{"formula": "Ge2La3Ni2(100) surface", "sg": "Immm, no. 71", "case": "slab thickness = 8.5 Å", "xc": "N12", "calculated E_gap [eV]": 0.00}
{"formula": "Se8Ta3W", "case": "neutral Ta vacancy (site 1 of 3) in a sheet, supercell of 36 atoms", "xc": "r2SCAN+SOC", "work function [eV]": 5.51}
{"formula": "sodium sulphite (Na2SO3)", "sg": "P-3, no. 147", "case": "neutral Na antisite on the S site, supercell of 36 atoms", "xc": "DFT-LDA", "total magnetization of the cell [μ_B]": 3, "largest local spin magnetic moment μ_spin [μ_B]": 0.969}
{"formula": "HfS6Sn2", "sg": "C2/m, no. 12", "xc": "r2SCAN+rVV10", "formation energy [eV per atom]": -0.99}
{"formula": "In2La6NO", "sg": "Fm-3m, no. 225", "case": "Zn substitutional on In, 1 out of 8", "xc": "GGA-PBEsol", "remark": "doubtful", "substitution energy E_sub [eV]": 1.23}
{"formula": "Pd3Pt3Y2", "sg": "Pmmm, no. 47", "case": "Ag substitutional on Pt (site 3 of 3), 1 out of 12", "xc": "vdW-DF2", "remark": "doubtful: it includes the strain energy of another functional's geometry", "substitution energy E_sub [eV]": 0.60}
{"formula": "InNi6V", "sg": "P4/mmm, no. 123", "case": "neutral Ni antisite on the vanadium site, 32-atom cell, μi = μi(pure element)", "xc": "r²SCAN", "formation enthalpy [eV]": 1.62}
{"formula": "CuRh3", "sg": "I4/mmm, no. 139", "case": "Ag substitutional on Cu, 1 out of 8", "xc": "BEEF-vdW", "remark": "doubtful: it includes the strain energy of another functional's geometry", "substitution energy E_sub [eV]": 0.89}